Simulation summary

Calculations on the reaction SiH(NMe2)3 → Si(NMe2)3* + H* (SiH(NMe2)3 = tris(dimethylamino)silane) at a full inhibitor layer of (dimethylamino)trimethylsilane (bound by SiMe3(NMe2) → SiC5H14N* + ½ H2; 1.9 per nm²) on bare Ru(0001) (1.57 nm² cell, gas at 10 Pa) with transition-state theory on r2SCAN+rVV10 (remark: not checked against measurements; from a constrained structure, not a true saddle; the inhibitors move aside, over an unknown barrier; the top may be a constrained point on the way into the layer; with estimated vibrations) yield an Arrhenius activation energy at 250 °C, relative to the adsorbed state of 0.83 eV, a log10 of the prefactor of the reaction from the adsorbed state in s⁻¹ at 250 °C of 12.1, a log10 of the forward rate constant from the adsorbed state (s⁻¹) at 250 °C of 4.0, a log10(k_rev/s⁻¹) at 250 °C of -2.5 and a lg of the reactive collision probability at the surface at 250 °C of -9.8. Calculations on the reaction GaCl3 → GaCl2* + Cl* on TiN (100), bare (1.16 nm² cell, gas at 10 Pa) with transition-state theory on r2SCAN+rVV10 (remark: this method missed its lab check on sticking probabilities; a higher saddle may lie on the way; other bonds change too; the adsorbed molecule has a nearly broken bond; the saddle may be that of another motion) yield an Arrhenius activation energy at 250 °C, relative to the adsorbed state of 0.36 eV, a log10 of the prefactor of the reaction from the adsorbed state in s⁻¹ at 250 °C of 11.8, a log10 of the forward rate constant from the adsorbed state (s⁻¹) at 250 °C of 8.3 and a log10 of the gross forward rate per site in s⁻¹ at 250 °C, not corrected for the reverse reaction of 4.2. Calculations on the reaction Mo(CO)6 → Mo(CO)5* + CO at a full inhibitor layer of butylamine (bound by BuNH2 → C4H11N*; 1.7 per nm²) on NH2/NH-terminated amorphous Si3N4 (4.3 NH2/nm², 4.3 NH/nm²) (1.16 nm² cell, gas at 10 Pa) with transition-state theory on optB88-vdW//r2SCAN+rVV10 (remark: not checked against measurements; its edge-sharing tetrahedra may be unusually reactive; one patch of a glass that a learned potential made; the reference layer relaxed to a lower form; the slab has a lower form; with estimated vibrations) yield an Arrhenius activation energy at 250 °C, relative to the adsorbed state of 1.02 eV, a log10 of the forward rate constant from the adsorbed state (s⁻¹) at 250 °C of 2.7, a log10(k_rev/s⁻¹) at 250 °C of 5.3, an Arrhenius activation energy for product desorption into the gas phase at 250 °C of 0.23 eV, a log10[k_des(product) (s⁻¹)] at 250 °C of 12.2 and a lg of the reactive collision probability at the surface at 250 °C of -7.3. With transition-state theory on ωB97M-V//r2SCAN+rVV10, we obtain for the reaction O-H* + HfCl4 → O-HfCl3* + HCl at a full inhibitor layer of (dimethylamino)trimethylsilane (bound by SiMe3(NMe2) + H* → SiC3H9* + C2H7N; 2.8 per nm²) on amorphous SiO2 with 4.1 OH per nm² (1.45 nm² cell, gas at 10 Pa) (remark: not checked against measurements; one patch of a glass that a learned potential made; the slab has a lower form; with estimated vibrations) an Arrhenius activation energy at 250 °C, relative to the adsorbed state of 1.04 eV, a log10 of the forward rate constant from the adsorbed state (s⁻¹) at 250 °C of 1.6, a log10(k_rev/s⁻¹) at 250 °C of 6.5 and a lg of the reactive collision probability at the surface at 250 °C of -10.0.